Simulation summary

intermetallic W$_{3}$Pd$_{2}$ [I4/mmm, tetragonal], +1% biaxial strain in the (110) plane by GGA-PBEsol → density of states within about 0.2 eV of the Fermi level 0.760 states/eV per atom, energy relative to the unstrained cell 1.539 meV/atom, mean in-plane stress, positive in tension 1.482 GPa
Hf$_{2}$Ge (hafnium germanide) [I4/mcm, tetragonal], +3% uniaxial strain along [110] by vdW-DF3-opt1 → volume 19 Å³/atom
PbMgSeTe [P4mm, tetragonal] by GGA-PBEsol → formation energy -0.6 eV/atom
In$_{3}$GaSe$_{3}$S [Cm, monoclinic], +2% biaxial strain in the (100) plane, other dimensions held by r2SCAN+D3(BJ) → electron effective mass 0.13 m_e
InGaB$_{4}$As$_{6}$ [Cm, monoclinic] by HSE06 hybrid DFT → volume 17 Å³/atom
Au$_{4}$InSb$_{3}$ (gold indium antimonide) [Cmmm, orthorhombic] by r2SCAN meta-GGA → lattice constant a 8.078 Å, lattice constant b 11.35 Å, lattice constant c 4.018 Å, density 11.43 g/cm³, mean distance to the nearest neighbour 2.836 Å, shortest distance from Au to its first shell of neighbours 2.828 Å
C$_{14}$H$_{24}$N$_{2}$NiO$_{15}$P$_{4}$ [C2/c, monoclinic], -1% biaxial strain in the (001) plane by DFT-LDA → magnetic moment 0.0 μB/atom
CsKRhF6 [P3m1] by PET-OMat-S (machine-learned potential) (remark: doubtful: it relaxed to a cell whose proportions differ from the given one's by over 8%) → volume 19 Å³/atom
intermetallic WIrCu$_{4}$ [F$\bar{4}$3m, cubic] by mBEEF → volume 12 Å³/atom
Ce$_{2}$Co$_{2}$PbGeH$_{2}$ [P4mm, tetragonal] by PBEsol+SOC → magnetic moment 0.0 μB/atom
La$_{3}$AsS [P2$_{1}$/m, monoclinic] by r2SCAN meta-GGA → density of states within about 0.2 eV of the Fermi level 0.874 states/eV per atom
Pb$_{2}$IrO$_{4}$ (lead iridium oxide) [I4/mmm, tetragonal] by RPA@r2SCAN → formation energy -0.9 eV/atom
MnBAsO [Pmc2$_{1}$, orthorhombic] by r2SCAN meta-GGA → magnetic moment 0.0 μB/atom
CsNa$_{2}$As (cesium sodium arsenide) [Fm$\bar{3}$m, cubic] by GGA-PBEsol (remark: doubtful) → Poisson's ratio (Hill average) 0.411
Ga2S2Te [R-3m], -2% biaxial strain in the (0001) plane by r2SCAN+D3(BJ) → lattice constant a 3.570 Å, lattice constant c 28.34 Å, density 5.273 g/cm³, mean distance to the nearest neighbour 2.461 Å, shortest distance from Ga to its first shell of neighbours 2.342 Å, longest distance from Ga to its first shell of neighbours 2.342 Å
elpasolite Cs$_{2}$KCoF$_{6}$ by DFT-LDA → magnetic moment 0.4 μB/atom
SRO [P6$_{3}$mc, hexagonal], at 10 GPa by HSE06 hybrid DFT → density of states within about 0.2 eV of the Fermi level 0.470 states/eV per atom
AlAsSiS [P3m1, trigonal], +1% biaxial strain in the (0001) plane by PBEsol+D3(BJ) → calculated smallest direct gap 1.369 eV
MnS5F [C2] by PBEsol+DMFT → largest lasting moment of a d shell in the paramagnet 4.212 μB, largest instantaneous moment of a d shell 4.299 μB
WVSTe$_{3}$ [P3m1, trigonal], spins ferromagnetic by r2SCAN+rVV10 → lattice constant a 3.471 Å, lattice constant c 27.33 Å, density 7.564 g/cm³, mean distance to the nearest neighbour 2.610 Å
Nb$_{3}$S$_{2}$ (niobium sulfide) [I4/mmm, tetragonal] by DFT-LDA → density of states within about 0.2 eV of the Fermi level 0.524 states/eV per atom
NaCrTe$_{2}$ (sodium chromium telluride) [P$\bar{3}$m1, trigonal] by DFT-LDA → lowest optical phonon at the zone centre (negative if imaginary) 113.1 cm⁻¹
AgZn5Ga4 [R-3m] by r2SCAN meta-GGA → lattice constant a 2.995 Å, lattice constant c 61.82 Å, density 7.405 g/cm³, mean distance to the nearest neighbour 2.684 Å
YIn$_{3}$B$_{4}$O$_{12}$ [R32, rhombohedral], at 16 GPa by GGA-PBEsol → volume 10 Å³/atom